HF2⁻ attack on Si(GeH3)2(OH)–H (molecular model of SiGe) in water with rupture of the Si–H bond, associative attack at 1 molar etchant, with 3 more water molecules included explicitly / ωB97M-V/C-PCM//B3LYP-D4 (remark: this method missed its lab check; the change with temperature is unreliable) / log10 of the Eyring rate per bond in s⁻¹ (80 °C, 1 mol/L of etchant): 0.3
the aqueous cleavage of the Si-F bond of SiH2(SiH3)-F (a cluster model of silicon after a halogen's etch) by acid hydrolysis with H3O⁺, 3 further explicit waters, etchant at 1 mol/L, associative path / r2SCAN-D4/SMD//B3LYP-D4 (remark: this method missed its lab check; the change with temperature is unreliable; probably too high, as the hydronium must stay beside the bond) / log10 of the Eyring rate per bond in s⁻¹ (80 °C, 1 mol/L of etchant): 1.0 / log10 of the Eyring rate per bond in s⁻¹ (160 °C, 1 mol/L of etchant): 1.7
reaction of HCl with GeF3–OGe(OH)3 (model compound for GeO2) that cleaves the Ge–O linkage in aqueous solution, 3 more waters included explicitly, 1 mol dm⁻³ etchant with its components already associated, proceeds associatively / LC-ωPBE-D3(BJ)/SMD//B3LYP-D4 (remark: this method missed its lab check; the change with temperature is unreliable) / log10 of the Eyring rate per bond in s⁻¹ (80 °C, 1 mol/L of preassociated etchant): 9.1
aqueous reaction between HF and Si(OH)3-Cl that breaks the Si–Cl bond, microsolvated by 3 additional H2O, c(etchant) = 1 mol/L, direct path without an adduct / LC-ωPBE-D3(BJ)/SMD//B3LYP-D4 (remark: this method missed its lab check; the change with temperature is unreliable) / log10 of the Eyring rate per bond in s⁻¹ (80 °C, 1 mol/L of etchant): 4.1
neutral Si–N hydrolysis of Si(NHSiH3)2F-NHSiH3 (Si3N4 cluster model) in water, +3 explicit H2O, pure H2O, associative / LC-ωPBE-D3(BJ)/SMD//B3LYP-D4 (remark: this method missed its lab check; the change with temperature is unreliable; ωB97M-V's Si-N barriers are far below those from measured etch rates) / log10 of the Eyring rate per bond in s⁻¹ (80 °C, in pure water): 1.4 / log10 of the Eyring rate per bond in s⁻¹ (160 °C, in pure water): 1.7
aqueous cleavage of the Si-O bond of Si(OH)3-OH by H2O2 (keeping its O-O bond), associative attack at 1 molar etchant, with 3 more water molecules included explicitly / DLPNO-CCSD(T)/CBS//B3LYP-D4 plus ωB97M-V/SMD solvation (remark: this method missed its lab check; the change with temperature is unreliable) / log10 of the Eyring rate per bond in s⁻¹ (80 °C, 1 mol/L of etchant): -1.3
HF2⁻ attack on an Y(OH)2(H2O)-OY(OH)2(H2O) cluster representing Y2O3 with Y–O bond rupture in aqueous medium, explicit solvation by 3 further H2O, 1 mol dm⁻³ etchant, mechanism in which the metal first coordinates the new ligand / ωB97M-V/C-PCM//B3LYP-D4 (remark: this method missed its lab check; the change with temperature is unreliable; the metal has fewer neighbors than in many solids, so may react far more easily than its film; the metal may hold too few waters; ωB97M-V's barriers on metals are below measured ones; forms with a further bridge, which can be much lower, were left out) / log10 of the Eyring rate per bond in s⁻¹ (80 °C, 1 mol/L of etchant): 3.2
aqueous cleavage of the Si-O bond of Si(OSi(OH)3)F2-OSi(OH)3 (a cluster model of SiO2) by F⁻, associative attack at 1 molar etchant, with 3 more water molecules included explicitly / ωB97M-V/C-PCM//B3LYP-D4 (remark: this method missed its lab check; the change with temperature is unreliable) / log10 of the Eyring rate per bond in s⁻¹ (80 °C, 1 mol/L of etchant): 4.3
the aqueous cleavage of the Ge-Si bond of Ge(SiH3)(OH)2-SiH3 (a cluster model of SiGe) by F⁻, 3 further explicit waters, etchant at 1 mol/L, associative path / ωB97M-V/C-PCM//B3LYP-D4 (remark: this method missed its lab check; the change with temperature is unreliable; ωB97M-V's barriers for Ge and SiGe are far above those from measured etch rates) / log10 of the Eyring rate per bond in s⁻¹ (80 °C, 1 mol/L of etchant): -5.5
aqueous oxidation of the Si-C bond of Si(OH)3-CH2SiH3 (a cluster model of SiC or SiCO) by H2SO5, +3 explicit H2O, [preassociated etchant] = 1 M, stepwise oxidation / PBE0-D3(BJ)/SMD//B3LYP-D4 (remark: this method missed its lab check; the change with temperature is unreliable) / log10 of the Eyring rate per bond in s⁻¹ (80 °C, 1 mol/L of preassociated etchant): -7.5 / log10 of the Eyring rate per bond in s⁻¹ (130 °C, 1 mol/L of preassociated etchant): -6.2
reaction in which H2O2 oxidizes the Si-Si bond of the silicon model cluster SiF3-Si(SiH3)3 in water, multistep oxidation in 1 M etchant with 3 extra explicit solvent waters / r2SCAN-D4/SMD//B3LYP-D4 (remark: this method missed its lab check; the change with temperature is unreliable) / log10 of the Eyring rate per bond in s⁻¹ (80 °C, 1 mol/L of etchant): 7.3
the aqueous cleavage of the Si-O bond of Si(CH3)3-OSi(OH)3 (a cluster model of a silylated oxide or low-k film) by NH2OH (by its O), 3 further explicit waters, etchant at 1 mol/L, direct path with no adduct / LC-ωPBE-D3(BJ)/SMD//B3LYP-D4 (remark: this method missed its lab check; the change with temperature is unreliable; a lower path may exist) / log10 of the Eyring rate per bond in s⁻¹ (80 °C, 1 mol/L of etchant): -6.4
the aqueous cleavage of the Y-O bond of Y(OH)F(H2O)-OY(OH)2(H2O) (a cluster model of Y2O3) by F⁻, 3 further explicit waters, etchant at 1 mol/L, a path on which the metal first binds the new group / ωB97M-V/C-PCM//B3LYP-D4 (remark: this method missed its lab check; the change with temperature is unreliable; the metal has fewer neighbors than in many solids, so may react far more easily than its film; the metal may hold too few waters; ωB97M-V's barriers on metals are below measured ones; forms with a further bridge, which can be much lower, were left out) / log10 of the Eyring rate per bond in s⁻¹ (80 °C, 1 mol/L of etchant): 3.3
aqueous cleavage of the Si-Si bond of SiH-Si across the dimer of a nine-atom cage cut from Si(100) and capped with H (a cluster model of silicon) by water, direct mechanism in pure water, no adduct, 3 extra explicit H2O / PBE0-D3(BJ)/SMD//B3LYP-D4 (remark: this method missed its lab check; the change with temperature is unreliable) / log10 of the Eyring rate per bond in s⁻¹ (80 °C, in pure water): -2.0 / log10 of the Eyring rate per bond in s⁻¹ (160 °C, in pure water): -0.6
Ge–Ge oxidation in GeHF2–GeH3 (Ge cluster model) by CH3CO3H(aq), multistep oxidation in 1 M etchant with 3 extra explicit solvent waters / r2SCAN-D4/SMD//B3LYP-D4 (remark: this method missed its lab check; the change with temperature is unreliable; ωB97M-V's barriers for Ge and SiGe are far above those from measured etch rates) / log10 of the Eyring rate per bond in s⁻¹ (80 °C, 1 mol/L of etchant): 3.3
aqueous wet-etch step in which HF breaks the Ge-H bond of Ge(GeH3)3-H (a cluster model for germanium), microsolvated by 3 additional H2O, c(etchant) = 1 mol/L, direct path without an adduct / ωB97M-V/C-PCM//B3LYP-D4 (remark: this method missed its lab check; the change with temperature is unreliable; ωB97M-V's barriers for Ge and SiGe are far above those from measured etch rates) / log10 of the Eyring rate per bond in s⁻¹ (80 °C, 1 mol/L of etchant): -14.0
HF-induced Si–Si bond scission in the silicon model cluster Si(SiH3)2(OH)–SiH3 in the aqueous phase, associative attack at 1 molar etchant, with 3 more water molecules included explicitly / DLPNO-CCSD(T)/CBS//B3LYP-D4 plus ωB97M-V/SMD solvation (remark: this method missed its lab check; the change with temperature is unreliable) / log10 of the Eyring rate per bond in s⁻¹ (80 °C, 1 mol/L of etchant): -4.2
aqueous cleavage of the Si-Ge bond of Si(OSiH3)(GeH3)2-GeH3 (a cluster model of SiGe under its native oxide) by HF, associative attack at 1 molar etchant, with 3 more water molecules included explicitly / LC-ωPBE-D3(BJ)/SMD//B3LYP-D4 (remark: this method missed its lab check; the change with temperature is unreliable; ωB97M-V's barriers for Ge and SiGe are far above those from measured etch rates) / log10 of the Eyring rate per bond in s⁻¹ (80 °C, 1 mol/L of etchant): -2.7
the aqueous cleavage of the Si-Si bond of SiH(SiH3)2-SiH3 (a cluster model of silicon) by F⁻ with NH4⁺, 3 further explicit waters, etchant at 1 mol/L, its parts already together, associative path / LC-ωPBE-D3(BJ)/SMD//B3LYP-D4 (remark: this method missed its lab check; the change with temperature is unreliable) / log10 of the Eyring rate per bond in s⁻¹ (80 °C, 1 mol/L of preassociated etchant): -9.2
reaction Si(OH)2F-SiH3 + HF2⁻ (Si-Si cleavage, aqueous, Si cluster model), associative attack at 1 molar etchant, with 3 more water molecules included explicitly / ωB97M-V/C-PCM//B3LYP-D4 (remark: this method missed its lab check; the change with temperature is unreliable) / log10 of the Eyring rate per bond in s⁻¹ (80 °C, 1 mol/L of etchant): 2.6
the aqueous cleavage of the Ge-H bond of GeH(GeH3)2-H (a cluster model of germanium) by HF with HCl, 3 further explicit waters, etchant at 1 mol/L, its parts already together, direct path with no adduct / ωB97M-V/C-PCM//B3LYP-D4 (remark: this method missed its lab check; the change with temperature is unreliable; ωB97M-V's barriers for Ge and SiGe are far above those from measured etch rates) / log10 of the Eyring rate per bond in s⁻¹ (80 °C, 1 mol/L of preassociated etchant): -7.9
aqueous oxidation of the Si-B bond of Si(OH)3-BH3⁻ (a cluster model of boron-doped silicon) by peracetic acid, oxidation in a single elementary step, 1 molar etchant, 3 more waters included explicitly / r2SCAN-D4/SMD//B3LYP-D4 (remark: this method missed its lab check; the change with temperature is unreliable) / log10 of the Eyring rate per bond in s⁻¹ (80 °C, 1 mol/L of etchant): 4.4
HF2⁻ attack on a SiH2(OH)-SnH3 cluster representing SiGeSn with Si–Sn bond rupture in aqueous medium, microsolvated by 3 additional H2O, c(etchant) = 1 mol/L, direct path without an adduct / LC-ωPBE-D3(BJ)/SMD//B3LYP-D4 (remark: this method missed its lab check; the change with temperature is unreliable) / log10 of the Eyring rate per bond in s⁻¹ (80 °C, 1 mol/L of etchant): 2.3
aqueous-phase scission of the silicon–germanium bond in Si(GeH3)3-GeH3 (a molecular model for SiGe) by the F⁻ ion, associative attack at 1 molar etchant, with 3 more water molecules included explicitly / PBE0-D3(BJ)/SMD//B3LYP-D4 (remark: this method missed its lab check; the change with temperature is unreliable; ωB97M-V's barriers for Ge and SiGe are far above those from measured etch rates) / log10 of the Eyring rate per bond in s⁻¹ (80 °C, 1 mol/L of etchant): -6.3
aqueous-phase scission of the silicon–carbon bond in Si(NH2)3-CH2SiH3 (a molecular model for SiCN) by the F⁻ ion, associative attack at 1 molar etchant, with 3 more water molecules included explicitly / DLPNO-CCSD(T)/CBS//B3LYP-D4 plus ωB97M-V/SMD solvation (remark: this method missed its lab check; the change with temperature is unreliable) / log10 of the Eyring rate per bond in s⁻¹ (80 °C, 1 mol/L of etchant): -10.8
the aqueous cleavage of the Si-N bond of Si(NH2)2F-NHSiH3 (a cluster model of silicon nitride) by H3PO4 with H3O⁺, 3 further explicit waters, etchant at 1 mol/L, its parts already together, associative path / PBE0-D3(BJ)/SMD//B3LYP-D4 (remark: this method missed its lab check; the change with temperature is unreliable; probably overstates the barrier, as another protonated group would leave first; ωB97M-V's Si-N barriers are far below those from measured etch rates) / log10 of the Eyring rate per bond in s⁻¹ (80 °C, 1 mol/L of preassociated etchant): 5.6 / log10 of the Eyring rate per bond in s⁻¹ (160 °C, 1 mol/L of preassociated etchant): 7.0
the aqueous cleavage of the Ti-O bond of TiF3-OTi(OH)3 (a cluster model of TiO2) by HF with H3O⁺, 3 further explicit waters, etchant at 1 mol/L, its parts already together, a path on which the metal first binds the new group / r2SCAN-D4/SMD//B3LYP-D4 (remark: this method missed its lab check; the change with temperature is unreliable; the metal has fewer neighbors than in many solids, so may react far more easily than its film; the metal may hold too few waters; ωB97M-V's barriers on metals are below measured ones; forms with a further bridge, which can be much lower, were left out) / log10 of the Eyring rate per bond in s⁻¹ (80 °C, 1 mol/L of preassociated etchant): 5.5
HF2⁻ attack on a Hf(OH)3-OHf(OH)3 cluster representing HfO2 with Hf–O bond rupture in aqueous medium, no further explicit waters, etchant at 1 mol/L, a path on which the metal first binds the new group / PBE0-D3(BJ)/SMD//B3LYP-D4 (remark: this method missed its lab check; the change with temperature is unreliable; the metal has fewer neighbors than in many solids, so may react far more easily than its film; the metal may hold too few waters; with so few waters the separated reactants lie too high, so the etchant seems too reactive; ωB97M-V's barriers on metals are below measured ones; forms with a further bridge, which can be much lower, were left out) / log10 of the Eyring rate per bond in s⁻¹ (80 °C, 1 mol/L of etchant): 4.2
reaction of HF with Si(OH)3–OSiH3 (model compound for SiO2) that cleaves the Si–O linkage in aqueous solution, no further explicit waters, etchant at 1 mol/L, associative path / DLPNO-CCSD(T)/CBS//B3LYP-D4 plus ωB97M-V/SMD solvation (remark: this method missed its lab check; the change with temperature is unreliable) / log10 of the Eyring rate per bond in s⁻¹ (80 °C, 1 mol/L of etchant): -4.1
the aqueous oxidation of the Si-Si bond of SiH2(OH)-SiH2PH2 (a cluster model of phosphorus-doped silicon) by peracetic acid, 3 further explicit waters, etchant at 1 mol/L, multistep oxidation / PBE0-D3(BJ)/SMD//B3LYP-D4 (remark: this method missed its lab check; the change with temperature is unreliable) / log10 of the Eyring rate per bond in s⁻¹ (80 °C, 1 mol/L of etchant): 0.3
rupture of the Si–Si bond in Si(OH)3-SiH3 (a cluster representing silicon) by hydrolysis in aqueous medium with NH3 as promoter, associative attack at 1 molar etchant, with 3 more water molecules included explicitly / ωB97M-V/C-PCM//B3LYP-D4 (remark: this method missed its lab check; the change with temperature is unreliable) / log10 of the Eyring rate per bond in s⁻¹ (80 °C, 1 mol/L of etchant): 1.2
the aqueous cleavage of the Ge-S bond of GeH2(OH)-SGeH3 (a cluster model of GeS2) by H3PO4, 3 further explicit waters, etchant at 1 mol/L, direct path with no adduct / PBE0-D3(BJ)/SMD//B3LYP-D4 (remark: this method missed its lab check; the change with temperature is unreliable) / log10 of the Eyring rate per bond in s⁻¹ (80 °C, 1 mol/L of etchant): -0.1 / log10 of the Eyring rate per bond in s⁻¹ (160 °C, 1 mol/L of etchant): 0.4